Computed values

Formula; Case; Functional; Remark; Result
reaction CO* → C* + O* on Al/Cu-terminated θ-CuAl2(101); -; harmonic transition-state theory on RPBE//rev-vdW-DF2; the surface itself rearranges; base-10 logarithm of the per-site reverse rate constant in s⁻¹ at 300 °C and unit coverages -3.2
Mg and Zr co-doped wurtzite AlN (8.33% and 8.33% of cation sites, respectively); biaxially strained (-3%) (0001) film, single Al40Mg4Zr4N48 SQS, coherent polarization reversal through the layered hexagonal phase; DFT-r2SCAN; "the same calculation in r2SCAN+rVV10 missed its lab check; real films switch at far lower fields"; "forward-switching intrinsic E_c, from the steepest gradient of the energy–polarization path 44.1 MV/cm; ideal coercive field from the steepest point of the switching energy profile, backward 43.5 MV/cm"